The etch step (*Ge)(*Si)SiCl2 + Cl2(g) → (*Si)SiCl3 + *GeCl (Cl2 breaking the Si-Ge back bond; once the site has reacted with 1 Cl2; Ge in place of one of the site's Si neighbours) on Cl-terminated Si(100)-(2×1), one Cl per dimer atom (1.18 nm² cell) was studied in ωB97M-V//r2SCAN+rVV10 with a CCSD(T) cluster correction (remark: r2SCAN+rVV10 missed its lab check on barriers; a lower path may exist; includes the strain of a crowded layer), where its E(TS) − E(adsorbed state) equals 0.64 eV, its saddle-point energy relative to the separated reactants equals 0.40 eV, its reverse barrier equals 2.88 eV and its overall barrier (largest rise from any state to a later one) equals 0.64 eV.
The etch step (*O)2TiF2 + HF(g) → (*O)TiF3 + *OH (HF breaking the Ti-O back bond; once the site has reacted with 1 HF; Ti in place of the reacting Si atom; the site also has a dative bond to *OH) on α-cristobalite SiO2(101) slab terminated by 4.9 single Si–OH groups per nm² of surface (1.63 nm² cell) was studied in rev-vdW-DF2//r2SCAN+rVV10 (remark: r2SCAN+rVV10 missed its lab check on barriers), where its E_act (adsorbed reactants → TS) equals 0.58 eV, its saddle-point energy relative to the separated-reactant asymptote equals -0.09 eV and its reverse activation energy from an intermediate equals 0.28 eV.